Computed values

1. MnSi4P4 [P1]: DFT-r2SCAN single-crystal elastic constant C45 11.7 GPa, single-crystal elastic constant C46 -15.2 GPa, single-crystal elastic constant C56 -4.2 GPa
2. alpha-LiErO2: DFT-r2SCAN single-crystal elastic constant C11 264 GPa, single-crystal elastic constant C12 130 GPa, single-crystal elastic constant C13 83.8 GPa, single-crystal elastic constant C33 93.6 GPa, single-crystal elastic constant C44 65.7 GPa, single-crystal elastic constant C66 94.2 GPa
3. YbNiC2 [Amm2]: DFT-r2SCAN single-crystal elastic constant C44 137 GPa, single-crystal elastic constant C55 79.1 GPa, single-crystal elastic constant C66 75.0 GPa
4. Lu3Co [Pnma]: DFT-r2SCAN single-crystal elastic constant C44 13.9 GPa, single-crystal elastic constant C55 35.8 GPa, single-crystal elastic constant C66 35.6 GPa
5. Ca(BF4)2 [C2/c]: DFT-r2SCAN single-crystal elastic constant C11 37.1 GPa, single-crystal elastic constant C12 7.4 GPa, single-crystal elastic constant C13 6.6 GPa, single-crystal elastic constant C22 2.1 GPa, single-crystal elastic constant C23 -1.5 GPa, single-crystal elastic constant C33 25.1 GPa
6. Ba2SrGa2As4 [C2/m]: r2SCAN+rVV10 single-crystal elastic constant C44 15.6 GPa, single-crystal elastic constant C55 22.0 GPa, single-crystal elastic constant C66 29.5 GPa, single-crystal elastic constant C15 2.9 GPa, single-crystal elastic constant C25 -2.0 GPa, single-crystal elastic constant C35 8.7 GPa
7. MnNi3Ga [C2/c]: DFT-r2SCAN single-crystal elastic constant C46 -27.0 GPa
8. Fe5(PO4)4 [P-1]: r2SCAN+U single-crystal elastic constant C45 8.8 GPa, single-crystal elastic constant C46 0.2 GPa, single-crystal elastic constant C56 4.8 GPa